According to rev-vdW-DF2, the reaction CCC(C)CCHC(C)O* → CCC(C)CCHCO* + C* on Ru(10-11) has a carbon–carbon distance in the transition structure (bond being broken) of 2.05 Å, a magnitude of the imaginary frequency at the transition state in the rigid-slab approximation of 392 1/cm, a q$_{ads}$(TS), net Bader charge of -2.15 e and a ZPE correction to E$_{a}$,fwd of -0.06 eV.